First-principles data

According to DFT (r2SCAN), PtNbS4 (space group P2/m) has an average DOS within approximately ±0.2 eV of the Fermi level of 0.582 states/eV per atom.

According to hybrid DFT (HSE06), PdLi2Sr (space group Cmcm) has an atomic volume of 24.0 Å³/atom.

At the DFT (r2SCAN) level, Ag3Ni3Ru2 (space group Pmm2) shows an average DOS within approximately ±0.2 eV of the Fermi level of 0.772 states/eV per atom, a spin polarisation of the electronic states near the Fermi level of -61.35 % and a maximum local spin moment of 1.926 Bohr magnetons.

At the DFT (r2SCAN) level, AlIn2P3 (space group C2/m) (+1.5% biaxial strain parallel to (001)) shows an average DOS within approximately ±0.2 eV of the Fermi level of 0.307 states/eV per atom, a strain energy of 3.020 meV atom⁻¹ and a mean in-plane stress σ_∥ (positive = tensile) of 1.563 GPa.